Calculated properties

HSE06 run on monoclinic NpCuLi2S4 [P2/m, no. 10] finished: calculated band gap = 0.3 eV
r2SCAN+U+rVV10 run on triclinic FeTlCl5 [P-1, no. 2] finished: Bader partial charge averaged over Tl sites = 1.10 e, Bader partial charge averaged over Fe sites = 1.62 e, Bader partial charge averaged over Cl sites = -0.54 e